Computed values

1. PdF2 (space group Pbca): DFT (r2SCAN) number of electrons in occupied 4d states per Pd atom 8.4, VBM-referenced center of mass of the occupied Pd 4d partial DOS -1.51 eV, number of electrons in occupied 2p states per F atom 5.5, VBM-referenced center of mass of the occupied F 2p partial DOS -5.12 eV